Computed values

With SevenNet-0 (machine-learned potential), we obtain for In1 N8 Sc6 Y1 in C2/m (uniaxial strain ∥ [001]: +0.8%) a total energy per atom referenced to zero strain of 0.525 meV per atom and a uniaxial stress (+ tensile, − compressive) of 1.720 GPa.